DFT results

* Cu-In-Ga compound CuInGa3 (No. 107): DFT (r2SCAN) net moment 0.00 μB per atom
* Na2BeB2O5 (No. 5): DFT (r2SCAN) density 2.29 g/cm³, energy above competing phases 57 meV/atom, cohesive energy 5.75 eV/atom
* FeCoP5S (C2/m): DFT (r2SCAN) density 4.38 g/cm³, energy above competing phases 35 meV/atom, cohesive energy 4.09 eV/atom
* platinum silver phosphide Pt5AgP (No. 123): DFT (r2SCAN) width of the hyperbolic range of photon energy 0.00 eV, chroma C* 7, lightness L* 84, redness a* 0.00, yellowness b* 7, least plasma energy over polarisations 5.40 eV